Simulation summary

When an O vacancy–NH complex near the amorphous SiO₂/amorphous InGaZnO₄ interface (model 2) (depth in a-InGaZnO₄ = 2.3 Å, relative to interface 1) is calculated with HISS (remark: one site in one model; the defect moves or rebonds away from this site; an unsure charge correction; a lower structure may be missing; the passivant doesn't stay bonded at the defect; includes a wider rearrangement of the stack; not checked against measurements), the free-radical NH binding energy (positive for binding), total charge +2 unchanged is 1.41 eV, the binding energy relative to an isolated NH radical (positive if bound) with the Fermi level at the valence band maximum of amorphous InGaZnO₄ is 4.85 eV and the binding energy relative to an isolated NH radical (positive if bound) with the Fermi level at midgap of amorphous InGaZnO₄ is 1.76 eV.